| Formula | Space group | Theory | Remark | Result |
|---|---|---|---|---|
| Al7 Ga2 Y3 | #65 | DFT-r2SCAN | - | shear modulus 55.2 GPa; Young's modulus 135 GPa; Poisson ratio 0.22; density 4.16 g/cm³; hydrostatic bulk modulus 79.9 GPa; universal anisotropy index 0.25 |
| As2 Hf2 O9 | #12 | DFT-r2SCAN | - | electrons per atom (filled shells, Hf 5d) 1.7; band centre from the valence band top (filled shells, Hf 5d) -3.19 eV; electrons per atom (filled shells, As 4s) 0.5; band centre from the valence band top (filled shells, As 4s) -8.33 eV; electrons per atom (filled shells, As 4p) 1.1; band centre from the valence band top (filled shells, As 4p) -4.65 eV |
| F4 Fe1 Rb1 | #59 | r2SCAN+U | - | electron density of states mass 40 m_e; effective density of conduction states at 300 K 6.3e+21 per cm³; distance to the next conduction band of its spin 0.00 eV; hole mass 8.8 m_e; hole density of states mass 12 m_e; effective density of valence states at 300 K 1e+21 per cm³ |
| Co1 Mn1 | #65 | DFT-r2SCAN | metallic, and in good metals electrons carry most of the heat | bulk over shear modulus 1.75; longitudinal sound speed 5.80 km/s; transverse sound speed 3.31 km/s; mean sound speed 3.68 km/s; Debye temperature 480 K; minimum lattice thermal conductivity 1.3 W/(m K) |